First-principles data

Crystal  Theory  Result
R-3m PdCoO2(01-12) on Pm-3m LiTl(110)  r2SCAN+rVV10  work of separation 2.15 J/m²; shortest distance across 1.89 Å; contact potential 1.52 eV
P63/mmc Ti(0001) on F-43m ZnS(111)A, fit 2  r2SCAN+rVV10  shortest distance across 2.34 Å; interface dipole 0.340 eV
Pm-3m SrTiO3(100) on Cmc21 Bi2GeO5(100)  r2SCAN+rVV10 with HSE06 band edges  valence offset (film less substrate) 0.981 eV; conduction offset (film less substrate) 0.784 eV
P-6m2 WC(10-10) on Pm-3m PrHg(100)  r2SCAN+rVV10  work of separation 3.59 J/m²; shortest distance across 2.36 Å; contact potential 2.38 eV